DFT results

Task: estimate the PBEsol result for a sheet of NiO2.
Answer: CBM depth below vacuum 6.76 eV

Q: What does PBEsol give for the (11-20) surface of TaAlN2 (space group P3m1) (6.2 Å film)?
A: The CBM depth below vacuum is 3.37 eV.

Task: estimate the PBEsol result for the BiCaO2I (100) surface (space group I4mm) (film thickness 6.0 Å).
Answer: CBM depth below vacuum 3.65 eV

Q: What does r²SCAN+rVV10 give for a 2D sheet of NiSn2F6 (space group P-3) (layer count 2)?
A: The CBM depth below vacuum is 3.99 eV.

Q: What does EV93 give for the ordered InCl0.6I0.4 (010) surface (space group C2/m) (film thickness 4.8 Å)?
A: The CBM depth below vacuum is 2.03 eV.

Q: What does LDA give for the ZrAg2Sr2S5 (010) surface (space group C2/m) (film thickness 7.7 Å)?
A: The CBM depth below vacuum is 3.82 eV.

Q: What does HSE06 give for the (001) surface of TlFeBr3 (space group Pnma) (22.6 Å film)?
A: The CBM depth below vacuum is 3.24 eV.

Q: What does r²SCAN give for the In2Rb2As2O (010) surface (space group C2/m) (film thickness 6.4 Å)?
A: The CBM depth below vacuum is 3.15 eV.